Computed values

Compound; Space group; Method; Enthalpy of formation [eV per atom]
Ho2NiAs2; P63/mmc; DFT-r2SCAN; -1.42